Computed values

## Ca2Si5N8 (space group Cc)
r2SCAN meta-GGA results
elastic constant (C44): 109 GPa
elastic constant (C55): 107 GPa
elastic constant (C66): 79.0 GPa
elastic constant (C15): 5.5 GPa
elastic constant (C25): -1.0 GPa
elastic constant (C35): -20.0 GPa

## monoclinic Mg3SeS2 (space group Cc)
r2SCAN meta-GGA results
elastic constant (C11): 89.9 GPa
elastic constant (C12): 42.8 GPa
elastic constant (C13): 36.3 GPa
elastic constant (C22): 89.8 GPa
elastic constant (C23): 36.5 GPa
elastic constant (C33): 96.0 GPa

## trigonal SrTiIrO6 (space group P312)
r2SCAN and HSE06 results
elastic constant (C11): 213 GPa
elastic constant (C12): 106 GPa
elastic constant (C13): 65.4 GPa
elastic constant (C33): 111 GPa
elastic constant (C44): 41.0 GPa
elastic constant (C15): -17.6 GPa

## orthorhombic Mg2GaSbN4 (space group Pmn2_1)
r2SCAN meta-GGA results
elastic constant (C44): 75.1 GPa
elastic constant (C55): 64.6 GPa
elastic constant (C66): 60.7 GPa